Q: What does RPBE on r2SCAN geometries give for a lattice Al atom given an initial recoil energy in aluminum fluoride (AlF3) (α-AlF3 structure, struck atom bonded to 6 F, 176-atom cell, T = 0 K, recoil along [1 -0.81 -0.19 0.09] (four-index hexagonal axes), 38° off the nearest bond vector, passing 1.0 Å from the F atom 3.4 Å ahead, one 42.8 eV recoil run) (remark: not checked against measurements)?
A: The energy stored in the relaxed damage is 5.52 eV.

Task: estimate the PBEsol on HSE06 geometries result for Si-site Ge next to a Cu interstitial defect in low quartz (O2Si) (charge +2, spin 1/2, about C1 symmetry, nucleus: Cu with 4 O at 1.88 to 2.24 Å, part of the defect and with the most spin).
Answer: net spin on the atom (in its Voronoi cell) 0.604 electrons

Q: What does HSE06 give for Hf-site Ti next to a N interstitial defect in monoclinic HfO2 (charge 0, spin 1/2, about C1 symmetry, nucleus: N with 1 O at 1.32 Å, 1 Ti at 2.04 Å and 2 Hf at 2.24 to 2.45 Å, part of the defect and with the most spin) (remark: this charge is never the stable one)?
A: The isotropic ¹⁴N hyperfine coupling a is 17.6 MHz, the axial ¹⁴N hyperfine coupling b (A∥ = a + 2b) is 29.0 MHz, the quadrupole coupling eQVzz/h of ¹⁴N is -4.24 MHz, the field-gradient asymmetry η is 0.87, the net spin on the atom (in its Voronoi cell) is 0.559 electrons and the net s spin on the atom (in its PAW sphere) is 0.013 electrons.

Task: estimate the rev-vdW-DF2 result for the reaction Ni(tmeda)(C2H5)Cl* + H* → Ni(tmeda)Cl* + C2H6* on Al-terminated Ni2Al3(10-11) (tmeda: tetramethylethylenediamine) (remark: this method puts whole depositions too far uphill; a bond is so stretched that an adsorbate may be little more than its pieces; a pose with a barely broken bond is lower).
Answer: reaction energy (each species adsorbed separately) -1.27 eV